{"compound": "Ca2PbBr6", "system": "Se_Br (next to 1 Ca and 2 Pb) in a sheet, on 1 of 18 sublattice sites", "method": "HSE06", "substitutional energy [eV]": 2.4}
{"compound": "K2SrSnCl6", "space_group": "R3", "system": "Ba substituting for K (site 2 of 2), 1 in 6", "method": "HSE06", "remark": "doubtful: it includes the strain energy of another functional's geometry", "substitutional energy [eV]": -0.8}
{"compound": "tetragonal Sr5Ge2Si", "space_group": "I4/mcm, no. 140", "system": "Ga_Si, on 1 of 4 sublattice sites", "method": "PET-OMAD-S (machine-learned potential)", "substitutional energy [eV]": 0.3}
{"compound": "orthorhombic Sr2Au4AgZn3", "space_group": "C222, no. 21", "system": "Co_Zn (5-fold site), on 1 of 9 sublattice sites", "method": "SevenNet-l3i5 (machine-learned potential)", "substitutional energy [eV]": 1.3}
{"compound": "hexagonal LaAuBi", "space_group": "P63/mmc, no. 194", "system": "Ag_Au, on 1 of 12 sublattice sites", "method": "MS-PBEl", "remark": "doubtful: it includes the strain energy of another functional's geometry", "substitutional energy [eV]": 0.5}
{"compound": "tetragonal manganese aluminum boride", "space_group": "P4/mbm, no. 127", "system": "Ti_Mn, on 1 of 12 sublattice sites", "method": "PBEsol", "substitutional energy [eV]": -0.1}
{"compound": "La4Ag3Zn", "space_group": "P4/mmm", "system": "Au substituting for Zn, 1 in 4", "method": "r²SCAN+SOC", "remark": "doubtful: it includes the strain energy of another functional's geometry", "substitutional energy [eV]": -1.0}
{"compound": "cubic MgRuRhSi", "space_group": "F-43m, no. 216", "system": "Ge_Si, on 1 of 8 sublattice sites", "method": "HSE06", "substitutional energy [eV]": 0.7}
{"compound": "triclinic TaW3S7Te", "space_group": "P1, no. 1", "system": "Cl_S (site 3 of 7), on 1 of 14 sublattice sites", "method": "LDA", "remark": "doubtful: it includes the strain energy of another functional's geometry", "substitutional energy [eV]": -0.4}
{"compound": "monoclinic BiAs3Se6", "space_group": "P21/m, no. 11", "system": "Sb_Se (site 2 of 6), on 1 of 24 sublattice sites", "method": "HSE06", "remark": "doubtful: it includes the strain energy of another functional's geometry", "substitutional energy [eV]": 1.3}
{"compound": "tetragonal YNi2GeP", "space_group": "I4mm, no. 107", "system": "As_Ge, on 1 of 5 sublattice sites", "method": "r2SCAN", "substitutional energy [eV]": -0.3}
{"compound": "trigonal LaPdGa", "space_group": "P31m, no. 157", "system": "Al_Ga, on 1 of 9 sublattice sites", "method": "PBEsol", "substitutional energy [eV]": 0.1}
{"compound": "monoclinic boron disulfide", "space_group": "P21/c, no. 14", "system": "Ge_B (site 2 of 2), on 1 of 8 sublattice sites", "method": "LDA", "remark": "doubtful", "substitutional energy [eV]": 1.4}
{"compound": "trigonal ordered WVS3.5Se0.5", "space_group": "P3m1, no. 156", "system": "As_S (site 6 of 7), on 1 of 21 sublattice sites", "method": "rVV10", "substitutional energy [eV]": 2.0}
{"compound": "CdC2O4", "space_group": "P21/c", "system": "B substituting for C, 1 in 8", "method": "HSE06", "substitutional energy [eV]": -0.3}
{"compound": "monoclinic PbBiO2F", "space_group": "P21/m, no. 11", "system": "In_Pb, on 1 of 6 sublattice sites", "method": "PBEsol", "substitutional energy [eV]": 0.6}
{"compound": "fergusonite YNbO4", "space_group": "C2/c", "system": "Ag substituting for Y, 1 in 8", "method": "r²SCAN+D3(BJ)-ATM", "substitutional energy [eV]": 12.4}
{"compound": "tetragonal Yb2Pd2In", "space_group": "P4/mbm, no. 127", "system": "Cd_In, on 1 of 6 sublattice sites", "method": "HSE06", "substitutional energy [eV]": 0.3}
{"compound": "tetragonal YRh2GaSi", "space_group": "P4/nmm, no. 129", "system": "Hf_Y, on 1 of 8 sublattice sites", "method": "r²SCAN+SOC", "remark": "doubtful: it includes the strain energy of another functional's geometry", "substitutional energy [eV]": 1.0}
{"compound": "triclinic Ag2ZnSnS3Te", "space_group": "P1, no. 1", "system": "As_S (site 2 of 2), on 1 of 15 sublattice sites", "method": "rev-vdW-DF2", "remark": "doubtful: it includes the strain energy of another functional's geometry", "substitutional energy [eV]": 1.5}
{"compound": "Fe5Si3", "space_group": "P63/mcm", "system": "Ru substituting for Fe (8-fold site), 1 in 20", "method": "r2SCAN", "substitutional energy [eV]": 0.1}
{"compound": "zincblende aluminum arsenide", "space_group": "F-43m, no. 216", "system": "Cl_As, on 1 of 27 sublattice sites", "method": "MACE-MPA-0 (machine-learned potential)", "substitutional energy [eV]": 0.2}
{"compound": "6R-TaSe2", "space_group": "R3m", "system": "I substituting for Se (site 3 of 4), 1 in 16", "method": "r²SCAN+D3(BJ)", "substitutional energy [eV]": 0.1}
{"compound": "D019 MoCo3", "space_group": "P63/mmc", "system": "Na substituting for Co, 1 in 18", "method": "PBEsol", "substitutional energy [eV]": 4.1}